Calculated properties

crystal, space group, case, method, remark, result
SrOs2O6, P-31m, +1.5% biaxial strain in the (0001) plane, r2SCANh, -, E_strained − E_unstrained 5.572 meV/atom; average in-plane stress (tensile positive) 4.400 GPa
B2NP, P-4m2, -1% uniaxial strain along [001], DFT-r2SCAN, -, "E_strained − E_unstrained 1.373 meV/atom; uniaxial stress (+ tensile, − compressive) -4.761 GPa"
H2HgNCl, Pmma, +0.5% uniaxial strain along [010], SCAN+rVV10, -, "E_strained − E_unstrained 0.197 meV/atom; uniaxial stress (+ tensile, − compressive) 0.128 GPa"
Ba-Mn-Sn compound BaMn2Sn2, I4/mmm, +1.5% shear strain between [100] and [001], MACE-MPA-0 (machine-learned potential), -, E_strained − E_unstrained 0.316 meV/atom; τ 0.254 GPa
cesium hexafluorobromate, R-3m, +1.5% biaxial strain in the (11-20) plane, PET-OMat-S+D3(BJ) (machine-learned potential), -, E_strained − E_unstrained 0.551 meV/atom; average in-plane stress (tensile positive) 0.304 GPa
La3Y3InGa2Ge3, C2, +1.5% biaxial strain in the (001) plane, PET-OMat-S (machine-learned potential), -, E_strained − E_unstrained 4.677 meV/atom; average in-plane stress (tensile positive) 1.818 GPa
magnesium metasilicate post-perovskite, Cmcm, "+2% uniaxial strain along [010], other dimensions held", WC, -, "E_strained − E_unstrained 4.048 meV/atom; uniaxial stress (+ tensile, − compressive) 7.676 GPa"
sodium palladium oxide Na2Pd3O4, Immm, -1% uniaxial strain along [001], MACE-MPA-0 (machine-learned potential), -, "E_strained − E_unstrained 0.557 meV/atom; uniaxial stress (+ tensile, − compressive) -1.429 GPa"
ordered MgTe0.25Se0.75, Pm-3m, "+2% biaxial strain in the (111) plane, other dimensions held", DFT-r2SCAN, -, E_strained − E_unstrained 7.926 meV/atom; average in-plane stress (tensile positive) 2.758 GPa
NaGeSb, P63mc, "+2% biaxial strain in the (0001) plane, other dimensions held", vdW-DF3-opt2, -, E_strained − E_unstrained 5.447 meV/atom; average in-plane stress (tensile positive) 1.539 GPa
A-type yttrium oxide, P-3m1, "+2.4% biaxial strain in the (0001) plane, other dimensions held", mBEEF, -, E_strained − E_unstrained 18.02 meV/atom; average in-plane stress (tensile positive) 8.572 GPa
Al2B4N3P3, C222, "+3% uniaxial strain along [100], other dimensions held", DFT-r2SCAN, -, "E_strained − E_unstrained 11.80 meV/atom; uniaxial stress (+ tensile, − compressive) 12.45 GPa"
ordered PbSe0.8Te0.2, R-3m, -2% biaxial strain in the (0001) plane, SevenNet-0 (machine-learned potential), -, E_strained − E_unstrained 3.595 meV/atom; average in-plane stress (tensile positive) -0.940 GPa
strontium gold zinc silicide Sr2Au2ZnSi5, Amm2, "+1% uniaxial strain along [100], other dimensions held", MACE-MPA-0 (machine-learned potential), -, "E_strained − E_unstrained 0.563 meV/atom; uniaxial stress (+ tensile, − compressive) 0.894 GPa"
lead tin selenide PbSnSe2, P4/mmm, +1.6% biaxial strain in the (001) plane, PET-OMAD-S (machine-learned potential), -, E_strained − E_unstrained 5.484 meV/atom; average in-plane stress (tensile positive) 1.940 GPa
GeSi3, P-4m2, +3% shear strain between [100] and [001], DFT-PBEsol, -, E_strained − E_unstrained 4.151 meV/atom; τ 2.152 GPa
BaSrMgB2S6, Cm, +2% biaxial strain in the (100) plane, PET-MAD-S 1.6 (machine-learned potential), -, E_strained − E_unstrained 5.710 meV/atom; average in-plane stress (tensile positive) 2.004 GPa
rubidium tellurite, P321, "+1.5% biaxial strain in the (0001) plane, other dimensions held", DFT-PBEsol, -, E_strained − E_unstrained 1.923 meV/atom; average in-plane stress (tensile positive) 0.872 GPa
Ca-Sc-Cu-Pb compound CaScCu2Pb2, P-3m1, +1.5% biaxial strain in the (0001) plane, r2SCAN+SOC, doubtful, E_strained − E_unstrained 3.449 meV/atom
Rh-Sn compound RhSn2, I4/mcm, +2% biaxial strain in the (001) plane, AM05, doubtful, E_strained − E_unstrained 11.06 meV/atom
K2LiAlH6, Fm-3m, "+1.6% biaxial strain in the (001) plane, other dimensions held", DFT-r2SCAN, -, E_strained − E_unstrained 1.343 meV/atom; average in-plane stress (tensile positive) 1.096 GPa
aluminum vanadate, F-43m, +1% biaxial strain in the (001) plane, DFT-r2SCAN, -, E_strained − E_unstrained 1.000 meV/atom; average in-plane stress (tensile positive) 0.769 GPa
orthorhombic GeS, Pnma, -0.8% uniaxial strain along [001], rVV10, -, "E_strained − E_unstrained 0.097 meV/atom; uniaxial stress (+ tensile, − compressive) -0.179 GPa"
lithium indium telluride, P-3m1, -1.5% uniaxial strain along [11-20], MS1, -, "E_strained − E_unstrained 1.127 meV/atom; uniaxial stress (+ tensile, − compressive) -0.865 GPa"
silver nickel aluminum oxide AgNi2AlO4, I-42m, +2.4% biaxial strain in the (110) plane, DFT-r2SCAN, doubtful, E_strained − E_unstrained -48.59 meV/atom
tetragonal BaO2, I4/mmm, "+1.5% uniaxial strain along [110], other dimensions held", CHGNet 0.3.0 (machine-learned potential), -, "E_strained − E_unstrained 1.268 meV/atom; uniaxial stress (+ tensile, − compressive) 1.506 GPa"
AlB2PAs2, Imm2, +2% uniaxial strain along [010], DFT-PBEsol, -, "E_strained − E_unstrained 4.015 meV/atom; uniaxial stress (+ tensile, − compressive) 4.112 GPa"
AgCuZnGeTe4, I-4, -1.5% biaxial strain in the (001) plane, MACE-MPA-0 (machine-learned potential), -, E_strained − E_unstrained 1.703 meV/atom; average in-plane stress (tensile positive) -0.606 GPa
MgCd3SeTe3, Pmm2, +2% uniaxial strain along [010], PET-MAD-S 1.6 (machine-learned potential), -, "E_strained − E_unstrained 1.436 meV/atom; uniaxial stress (+ tensile, − compressive) 0.708 GPa"
LaInTe2, R3m, -1% uniaxial strain along [11-20], DFT-PBEsol, -, "E_strained − E_unstrained 0.313 meV/atom; uniaxial stress (+ tensile, − compressive) -0.283 GPa"
wurtzite boron phosphide, -, "+1.6% uniaxial strain along [0001], other dimensions held", PET-OMAD-S+D3(BJ) (machine-learned potential), -, "E_strained − E_unstrained 3.928 meV/atom; uniaxial stress (+ tensile, − compressive) 6.682 GPa"
magnesium orthosilicate, Fd-3m, -1.2% biaxial strain in the (001) plane, DFT-PBEsol, -, E_strained − E_unstrained 3.142 meV/atom; average in-plane stress (tensile positive) -4.550 GPa